Simulation summary

diamond cubic Si, C-H pair (C(i)–H(i)), energetically preferred configuration in each charge state by HSE → ΔV_rel (q = +1, EF = EV) 10.8 Å^3, charge-state +1 relaxation volume, Fermi level pinned to the conduction band edge 8.0 Å^3, (dE_f/dε_∥)_min over orientations, (001) biaxial strain, tension positive, q = +1, EF = E_VBM -160 meV/%, max. slope of formation energy vs. (001) biaxial tensile strain across orientational variants of the defect, q = +1, EF = VBM 70 meV/%, strain derivative of the defect formation energy for uniaxial stress along [110] (tensile strain positive), charge state +1, EF at the VBM, minimum over defect orientations -83 meV/%, max ∂E_form/∂ε for [110] uniaxial stress, tension positive, maximum taken over orientations, charge state q = +1, εF = VBM 84 meV/%
Cu2O in Pn-3m, N on O's site, in its lowest form at each charge by HSE (remark: not checked against measurements) → ΔV_rel (q = +1, EF = EV) -1.6 Å^3, charge-state +1 relaxation volume, Fermi level pinned to the conduction band edge 2.3 Å^3
monoclinic HfO2 in P21/c, N on O's site next to Ti on Hf's site, in its lowest form at each charge by r²SCAN (remark: not checked against measurements) → ΔV_rel (q = +3, EF = EV) -0.5 Å^3, charge-state +3 relaxation volume, Fermi level pinned to the conduction band edge 2.1 Å^3, change in formation energy per unit tensile biaxial strain in the (001) plane for charge state +3 with the Fermi level at the valence band maximum 34 meV/%, rate of change of formation energy with axial tensile strain, stress applied along [100] only, charge +3, electron chemical potential at the valence band maximum 43 meV/%
Rh in Fm-3m, Be on Rh's site by r²SCAN (remark: the same calculation in PBEsol missed its lab check) → relaxation volume -3.7 Å^3, slope of the defect formation energy versus biaxial strain in the (111) plane (tensile positive) 94 meV/%, slope of defect formation energy vs. axial tensile strain, uniaxial stress in the [100] direction 25 meV/%
alpha-quartz SiO2 in P3221, Ir on Si's site, in its lowest form at each charge by HSE (remark: not checked against measurements) → V_rel (q = 0) 32.6 Å^3
wurtzite GaN, Pb replacing Ga (PbGa), energetically preferred configuration in each charge state by DD-r²SCAN (remark: not checked against measurements) → V_rel (q = 0) 13.0 Å^3, slope of the defect formation energy versus biaxial strain in the (001) plane (tensile positive) for charge state 0 -245 meV/%, strain derivative of the defect formation energy under uniaxial tension along [100], charge state 0 -82 meV/%
hexagonal La2O3 in P-3m1, Cr on La's site, in its lowest form at each charge by r²SCAN (remark: not checked against measurements) → ΔV_rel (q = -1, EF = EV) -3.8 Å^3, charge-state -1 relaxation volume, Fermi level pinned to the conduction band edge -4.1 Å^3
beta-Si3N4, P-O pair (P(Si)–O(i)), energetically preferred configuration in each charge state by r²SCAN (remark: the pair may not be bound; not checked against measurements) → ΔV_rel (q = +1, EF = EV) 3.5 Å^3, charge-state +1 relaxation volume, Fermi level pinned to the conduction band edge 5.8 Å^3, change in formation energy per unit tensile biaxial strain in the (001) plane for charge state +1 with the Fermi level at the valence band maximum -137 meV/%, strain derivative of the defect formation energy for uniaxial stress along [100] (tensile strain positive), charge state +1, EF at the VBM, minimum over defect orientations -165 meV/%, max ∂E_form/∂ε for [100] uniaxial stress, tension positive, maximum taken over orientations, charge state q = +1, εF = VBM 36 meV/%
bixbyite In2O3, N interstitial defect (N(i)), energetically preferred configuration in each charge state by HSE (remark: not checked against measurements) → ΔV_rel (q = +1, EF = EV) 10.6 Å^3, charge-state +1 relaxation volume, Fermi level pinned to the conduction band edge 16.6 Å^3
ordered Hf0.5Zr0.5O2 in Pc, No. 7, Ge replacing Hf (GeHf), ordered alloy, ground-state structure in each charge state by DD-r²SCAN (remark: not checked against measurements) → V_rel (q = 0) -1.4 Å^3, slope of the defect formation energy versus biaxial strain in the (001) plane (tensile positive) for charge state 0 2 meV/%, strain derivative of the defect formation energy under uniaxial tension along [100], charge state 0 -52 meV/%
β-Ga2O3 in C2/m, No. 12, Cr replacing Ga (CrGa), energetically preferred configuration in each charge state by DD-r²SCAN (remark: not checked against measurements) → ΔV_rel (q = +1, EF = EV) -2.0 Å^3, charge-state +1 relaxation volume, Fermi level pinned to the conduction band edge 5.2 Å^3
wurtzite AlN in P63mc, No. 186, Cr replacing Al (CrAl), energetically preferred configuration in each charge state by HSE (remark: not checked against measurements) → V_rel (q = 0) 2.8 Å^3, slope of the defect formation energy versus biaxial strain in the (001) plane (tensile positive) for charge state 0 -104 meV/%, strain sensitivity of the defect formation energy under [100] uniaxial tensile stress, signed minimum over orientations (q = 0) -65 meV/%, strain derivative of the defect formation energy for uniaxial stress along [100] (tensile strain positive), charge state 0, maximum over defect orientations -23 meV/%
alpha-Al2O3 in R-3c, No. 167, Zn interstitial defect (Zn(i)), in the lowest-energy configuration along its migration path by r²SCAN (remark: a rival form or path lies close; not checked against measurements) → ΔV_rel (q = +2, EF = EV) 12.9 Å^3, charge-state +2 relaxation volume, Fermi level pinned to the conduction band edge 28.8 Å^3
CuAu-I ordered In0.5Ga0.5As, As-on-Ga antisite (AsGa), ordered alloy, ground-state structure in each charge state by r²SCAN (remark: not checked against measurements) → ΔV_rel (q = +1, EF = EV) 10.3 Å^3, charge-state +1 relaxation volume, Fermi level pinned to the conduction band edge 25.7 Å^3, change in formation energy per unit tensile biaxial strain in the (001) plane for charge state +1 with the Fermi level at the valence band maximum -83 meV/%, change in formation energy per unit tensile strain under uniaxial stress along [100] of the tetragonal cell, charge state +1, Fermi level at the valence band maximum -41 meV/%
α-Ge, P at a substitutional site (PGe), energetically preferred configuration in each charge state by HSE → ΔV_rel (q = +1, EF = EV) -3.6 Å^3, charge-state +1 relaxation volume, Fermi level pinned to the conduction band edge 4.5 Å^3, change in formation energy per unit tensile biaxial strain in the (001) plane for charge state +1 with the Fermi level at the valence band maximum 21 meV/%, rate of change of formation energy with axial tensile strain, stress applied along [110] only, charge +1, electron chemical potential at the valence band maximum 10 meV/%
4H-SiC in P63mc, C on Si's site, in its lowest form at each charge by DD-r²SCAN (remark: not checked against measurements) → V_rel (q = 0) -9.8 Å^3, slope of the defect formation energy versus biaxial strain in the (001) plane (tensile positive) for charge state 0 262 meV/%, strain derivative of the defect formation energy under uniaxial tension along [100], charge state 0 105 meV/%
Co in P63/mmc, No. 194, N interstitial defect (N(i)), FM state, most stable position, N 6-fold coordinated to Co by RPBE (remark: rough, from a coarse k-mesh) → relaxation volume 6.8 Å^3
fcc Ir in Fm-3m, Pd on Ir's site by r²SCAN (remark: the same calculation in PBEsol missed its lab check) → relaxation volume 0.5 Å^3, slope of the defect formation energy versus biaxial strain in the (111) plane (tensile positive) -18 meV/%, slope of defect formation energy vs. axial tensile strain, uniaxial stress in the [100] direction -5 meV/%
ZrSi in Cmcm, No. 63, Si vacancy (VSi) by r²SCAN → point-defect relaxation volume from a 192-site supercell calculation -2.6 Å^3, separation between the vacancy center and the closest silicon atom 2.31 Å
InGaZnO4 in P2/m, No. 10, W-vacancy pair (WIn–VZn), cation-ordered supercell, global-minimum configuration found per charge state by HSEsol (remark: not checked against measurements) → ΔV_rel (q = +2, EF = EV) 0.4 Å^3, charge-state +2 relaxation volume, Fermi level pinned to the conduction band edge 7.6 Å^3
sphalerite (ZnS), S vacancy (VS), energetically preferred configuration in each charge state by DD-r²SCAN (remark: not checked against measurements) → V_rel (q = 0) -18.9 Å^3, slope of the defect formation energy versus biaxial strain in the (001) plane (tensile positive) for charge state 0 76 meV/%, strain sensitivity of the defect formation energy under [110] uniaxial tensile stress, signed minimum over orientations (q = 0) 18 meV/%, strain derivative of the defect formation energy for uniaxial stress along [110] (tensile strain positive), charge state 0, maximum over defect orientations 60 meV/%
CaF2 in Fm-3m, Cu on Ca's site next to a vacancy of Ca, in the lowest form on its migration path by HSE (remark: a rival form or path lies close; not checked against measurements) → ΔV_rel (q = -2, EF = EV) 14.1 Å^3, charge-state -2 relaxation volume, Fermi level pinned to the conduction band edge -10.3 Å^3
osbornite (TiN), Zn-vacancy pair (ZnTi–VTi), in the lowest-energy configuration along its migration path by r²SCAN (remark: a rival form or path lies close; not checked against measurements) → relaxation volume -2.4 Å^3
periclase (MgO), F-vacancy pair (FO–VMg), energetically preferred configuration in each charge state by HSE (remark: not checked against measurements) → ΔV_rel (q = +1, EF = EV) 2.7 Å^3, charge-state +1 relaxation volume, Fermi level pinned to the conduction band edge 13.0 Å^3
fcc Ag, vanadium at a substitutional site by RPBE (remark: the same calculation in PBEsol missed its lab check) → relaxation volume -1.8 Å^3, slope of the defect formation energy versus biaxial strain in the (111) plane (tensile positive) 10 meV/%, slope of defect formation energy vs. axial tensile strain, uniaxial stress in the [100] direction 1 meV/%
BN in F-43m, No. 216, Be replacing B (BeB), energetically preferred configuration in each charge state by DD-r²SCAN (remark: not checked against measurements) → ΔV_rel (q = -1, EF = EV) 2.7 Å^3, charge-state -1 relaxation volume, Fermi level pinned to the conduction band edge 2.1 Å^3, change in formation energy per unit tensile biaxial strain in the (001) plane for charge state -1 with the Fermi level at the valence band maximum -109 meV/%, rate of change of formation energy with axial tensile strain, stress applied along [110] only, charge -1, electron chemical potential at the valence band maximum -55 meV/%
wurtzite ZnO, Be interstitial defect (Be(i)), in the lowest-energy configuration along its migration path by r²SCAN (remark: not checked against measurements) → ΔV_rel (q = +2, EF = EV) 13.3 Å^3, charge-state +2 relaxation volume, Fermi level pinned to the conduction band edge 16.6 Å^3
Al3Zr in I4/mmm, No. 139, Zr vacancy (VZr), Al3Zr-type structure by r²SCAN → point-defect relaxation volume from a 200-site supercell calculation -6.1 Å^3, separation between the vacancy center and the closest aluminum atom 2.68 Å
hcp Ru in P63/mmc, Ge on Ru's site by GGA-PBEsol (remark: this method missed its lab check) → relaxation volume 0.9 Å^3, slope of the defect formation energy versus biaxial strain in the (001) plane (tensile positive) -1 meV/%, slope of defect formation energy vs. axial tensile strain, uniaxial stress in the [100] direction 0 meV/%
cubic Y2O3 in Ia-3, No. 206, Sn replacing Y (SnY), energetically preferred configuration in each charge state by HSE (remark: not checked against measurements) → ΔV_rel (q = -1, EF = EV) 7.9 Å^3, charge-state -1 relaxation volume, Fermi level pinned to the conduction band edge 3.3 Å^3, change in formation energy per unit tensile biaxial strain in the (001) plane for charge state -1 with the Fermi level at the valence band maximum -75 meV/%, strain derivative of the defect formation energy for uniaxial stress along [110] (tensile strain positive), charge state -1, EF at the VBM, minimum over defect orientations -34 meV/%, max ∂E_form/∂ε for [110] uniaxial stress, tension positive, maximum taken over orientations, charge state q = -1, εF = VBM -27 meV/%
RuSi in Pm-3m, No. 221, S interstitial defect (S(i)), most favorable position, S surrounded by 2 Si and 4 Ru atoms by r²SCAN (remark: rough, from a coarse k-mesh) → relaxation volume 25.0 Å^3
AuAl2 in Fm-3m, No. 225, V_Au–H complex, hydrogen with 4 Al in its first coordination shell by r²SCAN (remark: rough, from a coarse k-mesh) → relaxation volume -9.7 Å^3